Computed values

1. Cu ad-cluster of 6 atoms on Si(111) with full H termination, one H to each top Si atom, unreacted with the surface: PBEsol (remark: the same calculation in r2SCAN+rVV10 missed its lab check; a larger cell may hold a lower, longer shape; rests on an intact structure that is metastable against reacting with the surface) energy of the heaped or upright form less the flat-lying form 0.29 eV
2. clean ruthenium (0001) surface, reaction NMe3 → C3H8N* + H* (by C-H scission; NMe3 = trimethylamine), 1.01 nm² cell: rev-vdW-DF2//r2SCAN+rVV10 (remark: r2SCAN+rVV10 missed its lab check on barriers) activation barrier relative to the adsorbed state 0.64 eV, ΔETS (vs. separated reactants) -0.64 eV
3. Al2Cu (I4/mcm, tetragonal), free-standing (100) slab, 0.5 nm thick,, 5 atomic layers, both faces Al-terminated and cut 1.09 Å above the next Al layer: r2SCAN density of states at the Fermi level 0.520 states/(eV atom)
4. the aqueous cleavage of the Si-N bond of Si(NHSiH3)2(NH2)-NH2 (a cluster model of silicon nitride) by acid hydrolysis with H3O⁺, 3 further explicit waters, etchant at 1 mol/L, associative path: r2SCAN-D4/SMD//B3LYP-D4 (remark: this method missed its lab check) ΔG of the product complex vs. separated reactants (25 °C) -97.1 kJ/mol